{"formula": "Rb2U3MoO12", "sg": "C2/m, No. 12", "xc": "r²SCAN+U", "Mo spin moment magnitude (with SOC) [μ_B]": 1.03, "total spin magnetization with SOC [μB per formula unit]": 1.98}
{"formula": "Mn3RuIr12", "sg": "P4/mmm, No. 123", "xc": "r²SCAN", "Mn spin moment magnitude (with SOC) [μ_B]": 3.45}
{"formula": "Hf2Zr8Ti", "sg": "C2/m, No. 12", "xc": "r²SCAN", "Ti spin moment magnitude (with SOC) [μ_B]": 1.41}
{"formula": "RhPt6Ga", "sg": "Fmmm, No. 69", "xc": "r²SCAN", "Rh spin moment magnitude (with SOC) [μ_B]": 0.00, "total spin magnetization with SOC [μB per formula unit]": 0.00}
{"formula": "Tl2InPuCl8", "sg": "P2/m", "xc": "r²SCAN+rVV10", "Pu spin moment magnitude (with SOC) [μ_B]": 4.53, "total spin magnetization with SOC [μB per formula unit]": 4.85}
{"formula": "HfVRh4Zn2", "sg": "P4/mmm, No. 123", "xc": "r²SCAN", "V spin moment magnitude (with SOC) [μ_B]": 0.53, "total spin magnetization with SOC [μB per formula unit]": 0.76}
{"formula": "Sc2HfP2", "sg": "P4/mbm", "xc": "r²SCAN", "Sc spin moment magnitude (with SOC) [μ_B]": 0.16}
{"formula": "Li3MnSb4O12", "sg": "P1", "xc": "r²SCAN+U", "Mn spin moment magnitude (with SOC) [μ_B]": 4.12}
{"formula": "TiCrIr6", "sg": "P-6m2, No. 187", "xc": "r²SCAN", "Cr spin moment magnitude (with SOC) [μ_B]": 2.03}
{"formula": "CsCmNb2O7", "sg": "Pmc21", "xc": "r²SCAN", "abs(m_s) on Cm (SOC) [μ_B]": 6.19}
{"formula": "Co2Te5", "sg": "C2/c, No. 15", "xc": "r²SCAN", "Co spin moment magnitude (with SOC) [μ_B]": 0.72, "total spin magnetization with SOC [μB per formula unit]": 0.99}
{"formula": "Sr2MgReO6", "sg": "C2/m, No. 12", "xc": "r²SCAN", "Re spin moment magnitude (with SOC) [μ_B]": 0.44, "total spin magnetization with SOC [μB per formula unit]": 0.96}
{"formula": "Tl2Cu(SeO3)2", "sg": "C2/m, No. 12", "xc": "r²SCAN+rVV10", "Cu spin moment magnitude (with SOC) [μ_B]": 0.63}
{"formula": "CmAs", "sg": "Fm-3m, No. 225", "xc": "r²SCAN+rVV10", "abs(m_s) on Cm (SOC) [μ_B]": 6.62, "total spin magnetization with SOC [μB per formula unit]": 6.83}
{"formula": "Ce3Pu2O9", "sg": "I-4m2, No. 119", "xc": "r²SCAN", "Ce spin moment magnitude (with SOC) [μ_B]": 0.21, "Pu spin moment magnitude (with SOC) [μ_B]": 3.75, "total spin magnetization with SOC [μB per formula unit]": 9.56}
{"formula": "TlCdPuTe3", "sg": "Cmcm, No. 63", "xc": "r²SCAN+rVV10", "Pu spin moment magnitude (with SOC) [μ_B]": 4.82, "total spin magnetization with SOC [μB per formula unit]": 4.87}